Simulation summary

Within derived from DFT (r2SCAN), orthorhombic F9 Ge1 N1 O1 Ti1 in #19 (start: r²SCAN) is found to have a band gap of the r2SCAN starting point for G0W0 of 3.56 eV.
Within derived from DFT (r2SCAN), triclinic As2 Rb6 S4 Se3 Te1 in #2 is found to have a band gap of the r2SCAN starting point for G0W0 of 1.85 eV.
YS2 in P21/c was studied in derived from DFT (r2SCAN), where its band gap of the r2SCAN starting point for G0W0 equals 2.60 eV.
rock-salt CoO (start: r²SCAN) was studied in DFT (r2SCAN), where its band gap of the r2SCAN starting point for G0W0 equals 0.88 eV.
Rb4Ti2NH2OF15 in P1 (start: r²SCAN) was studied in derived from DFT (r2SCAN), where its band gap of the r2SCAN starting point for G0W0 equals 2.96 eV.
double perovskite Ca2FeOsO6 in P21/c (start: r²SCAN) was studied in DFT (r2SCAN), where its band gap of the r2SCAN starting point for G0W0 equals 0.99 eV.
Within derived from DFT (r2SCAN), tetragonal tungsten bronze K$_{2}$TbNb$_{5}$O$_{15}$ (remark: 4f levels left out) is found to have a band gap of the r2SCAN starting point for G0W0 of 2.43 eV.
AlO(NO3) in P21 (start: r²SCAN) was studied in derived from DFT (r2SCAN), where its band gap of the r2SCAN starting point for G0W0 equals 3.86 eV.
trigonal Cs1 F12 Li3 Ti2 in #149 (start: r²SCAN) was studied in derived from DFT (r2SCAN), where its band gap of the r2SCAN starting point for G0W0 equals 4.88 eV.
orthorhombic Fe1 S1 in #36 (start: r²SCAN) was studied in DFT (r2SCAN), where its band gap of the r2SCAN starting point for G0W0 equals 0.76 eV.
Within derived from DFT (r2SCAN), monoclinic Al2 Cd4 Li5 S12 V1 in #6 is found to have a band gap of the r2SCAN starting point for G0W0 of 1.30 eV.
triclinic Ag2 Cs4 P1 S8 V1 in #2 was studied in derived from DFT (r2SCAN), where its band gap of the r2SCAN starting point for G0W0 equals 1.71 eV.
tetragonal Ga1 O4 Ru1 in #109 (start: r²SCAN) was studied in DFT (r2SCAN), where its band gap of the r2SCAN starting point for G0W0 equals 0.12 eV.
Within derived from DFT (r2SCAN), monoclinic As1 Rb3 S2 Se1 Te1 in #14 (start: r²SCAN) is found to have a band gap of the r2SCAN starting point for G0W0 of 1.89 eV.
Na2Se2O7 in P-1 was studied in derived from DFT (r2SCAN), where its band gap of the r2SCAN starting point for G0W0 equals 3.88 eV.
monoclinic Cu1 O12 P3 Ti2 in #9 (start: r²SCAN) was studied in derived from DFT (r2SCAN), where its band gap of the r2SCAN starting point for G0W0 equals 0.98 eV.
Within derived from DFT (r2SCAN), K8SrCaW4ReO20(AsO4) in P1 is found to have a band gap of the r2SCAN starting point for G0W0 of 3.22 eV.
Within DFT (r2SCAN), cubic F18 Fe4 Mn3 in #217 (start: r²SCAN) is found to have a band gap of the r2SCAN starting point for G0W0 of 1.81 eV.
Within derived from DFT (r2SCAN), tetragonal Li1 N2 O6 Rb1 in #113 is found to have a band gap of the r2SCAN starting point for G0W0 of 3.94 eV.
Within derived from DFT (r2SCAN), K5Ag6TbCu2F32 in P2 (start: r²SCAN) (remark: 4f levels left out) is found to have a band gap of the r2SCAN starting point for G0W0 of 1.86 eV.
rhombohedral Mn1 Ni3 O6 in #146 (start: r²SCAN) was studied in DFT (r2SCAN), where its band gap of the r2SCAN starting point for G0W0 equals 0.97 eV.
Within derived from DFT (r2SCAN), AlClF4 in P21/c is found to have a band gap of the r2SCAN starting point for G0W0 of 3.49 eV.
Ba6In4NHOF24 in P1 (start: r²SCAN) was studied in derived from DFT (r2SCAN), where its band gap of the r2SCAN starting point for G0W0 equals 1.77 eV.
triclinic Ag4 F4 K3 N4 Na1 O12 in #1 was studied in derived from DFT (r2SCAN), where its band gap of the r2SCAN starting point for G0W0 equals 2.62 eV.